* PdIn (space group No. 191): r²SCAN density 9.04 g/cm³, energy above competing phases 20 meV/atom, cohesive energy 3.80 eV/atom, states at Fermi level 0.40 per eV per atom
* NaNi2SnTe2 (space group P63/mmc): r²SCAN density 6.58 g/cm³, energy above competing phases 19 meV/atom, cohesive energy 3.48 eV/atom, states at Fermi level 0.35 per eV per atom
* Ba2Hf2Si3O12 (space group No. 198): r²SCAN density 5.53 g/cm³, energy above competing phases 13 meV/atom, cohesive energy 6.81 eV/atom
* Ac4Ti3O12 (space group No. 139): r²SCAN density 7.91 g/cm³, energy above competing phases 24 meV/atom, cohesive energy 6.90 eV/atom